| crystal | system | method | remark | quadrupole interaction constant C_Q of the ⁷¹Ga nucleus [MHz] |
|---|---|---|---|---|
| a-InGaZnO₄ (cooling rate 3 K/ps) | Ga atom (bonded to 4 O; 3.83 Å from the defect) at an O vacancy holding one H (charge -1; as H on metal; the missing O was bonded to 3 In; nearest metals In at 1.9 Å, In at 1.9 Å, In at 2.0 Å, Zn at 2.9 Å and Ga at 3.5 Å) | LAK on r²SCAN geometries | such values missed their lab check; a learned potential made the glass; metals trap two of the electrons, and in HSE06 such forms are almost never as stable as charge +1; includes a lasting rearrangement of the glass | -17.7 |